Simulation summary

According to GGA-PBEsol, BaMgAl₃ (I4̄m2) (+2% [100] uniaxial strain) has an electronic DOS in a window of about ±0.2 eV centered on the Fermi energy of 0.371 states/eV per atom, a strain energy of 2.164 meV/atom and a longitudinal stress in uniaxial tension (+) or compression (−) of 1.412 GPa.

According to N12, Mo3In (Pm-3n) has a volume of 16 Å^3/atom.

At the GGA-PBEsol level, Na2Li2CaP2 (R-3m) (on the lattice of Na2Li2SrP2) (remark: without LO-TO splitting) shows a highest optical phonon frequency at Γ of 388 cm-1.

According to r²SCAN, In₅As₄Sb (R3m) (remark: without LO-TO splitting) has a highest optical phonon frequency at Γ of 223 cm-1.

At the SevenNet-0 (machine-learned potential) level, indium orthoarsenate (I4₁/amd) shows an enthalpy of formation of -1.4 eV/atom. Experimentally, InAsO4 (phase not stated) has a formation enthalpy of -233.8 kcal/mol, or -1.69 eV/atom (298 K).

At the r²SCAN level, Lu₆NbO₁₂ (R3̄) shows a lowest zone-centre optic mode frequency (negative when imaginary) of 87.56 cm-1.

At the GGA-PBEsol level, Rh₆ZnAgGa₄ (I4/mmm) shows an enthalpy of formation of -0.5 eV/atom.

At the GGA-PBEsol level, tellurium(IV) oxide (Fdd2) (+2% [010] uniaxial strain) (remark: doubtful: it relaxed to a cell whose proportions differ from the given one's by over 8%) shows a strain energy of 1.891 meV/atom and a longitudinal stress in uniaxial tension (+) or compression (−) of 2.020 GPa.

According to HISS+SOC, niobium diphosphide (C2/m) has a volume of 16 Å^3/atom.

At the r²SCAN+D3(BJ) level, MgCu₂SiS₄ (I4̄2m) shows a lowest zone-centre optic mode frequency (negative when imaginary) of 87.92 cm-1, an average ε∞ of 6.081, a direction-averaged n(0) of 2.466 and a ne − no of 0.085.

According to r²SCAN+D3(BJ), P₈Se₃S (Cm) has a volumetric mass density of 3.458 g/cm^3, a mean nearest-neighbor separation of 2.245 angstrom, a lattice parameter a of 10.53 angstrom, a length of lattice vector b of 6.693 angstrom, a c-axis lattice parameter of 7.656 angstrom and an angle β between the conventional lattice vectors a and c of 113.1 °.

According to r²SCAN+rVV10, W2SiP (P4mm) has an electronic DOS in a window of about ±0.2 eV centered on the Fermi energy of 0.264 states/eV per atom and a mean Fermi velocity ⟨vF⟩ of 6.449 10⁵ m/s.

At the HSE level, TiMo₃ (Fm3̄m) (remark: without LO-TO splitting) shows a highest optical phonon frequency at Γ of 310 cm-1.

At the optPBE-vdW level, Sn₄S₆TeSe (P3m1) shows a hole effective mass (harmonic mean over directions) of 0.556 m_0 and a mixing energy relative to Sn₂S₃Se and Sn₂S₃Te in the P3̄m1 structure of 2.436 meV/atom.

At the PET-OMAD-S (machine-learned potential) level, Cu₂GaAlSe₄ (I4̄) (shear strain of +3.6% between the [110] and [001] directions) (remark: without LO-TO splitting) shows a highest optical phonon frequency at Γ of 344 cm-1.

According to HSE, ZrNbAl₄ (F4̄3m) has an enthalpy of formation of -0.5 eV/atom.